| crystal | space group | system | theory | remark | result |
|---|---|---|---|---|---|
| tetragonal Ti3PtZn2 | P4mm | - | PET-OMat-S (machine-learned potential) | - | B0 122 GPa |
| trigonal Al2WO6 | P-31m | biaxially strained by -3.6% in the (0001) plane | r2SCAN+D3(BJ)-ATM | - | volume 8.8 A^3/atom |
| SrRhCl6 | R-3m | - | SevenNet-l3i5 (machine-learned potential) | doubtful: it relaxed to a cell whose proportions differ from the given one's by over 8%; without LO-TO splitting | highest Γ-point phonon frequency 295 cm^-1 |
| cubic TiAg2In | Fm-3m | - | PET-OMAD-S (machine-learned potential) | - | Voigt–Reuss–Hill shear modulus 23.41 GPa; E_VRH 65.51 GPa; C11 111.7 GPa; C12 107.1 GPa; C44 67.36 GPa; Poisson's ratio (Voigt–Reuss–Hill average) 0.400 |
| orthorhombic BeHgCdSe3 | Imm2 | - | PET-OMat-S (machine-learned potential) | - | formation enthalpy -0.46 eV per atom |
| orthorhombic Y2RhGe | Amm2 | - | r2SCAN-L | doubtful: it includes the strain energy of another functional's geometry | formation enthalpy -0.89 eV per atom |
| tetragonal CrCo2GaC | P4/mmm | - | DFT (r2SCAN) | - | net magnetic moment μ 0.74 μ_B/atom |
| tetragonal Mg3ZnAg2 | P4/mmm | - | r2SCAN+SOC | - | formation enthalpy -0.17 eV per atom |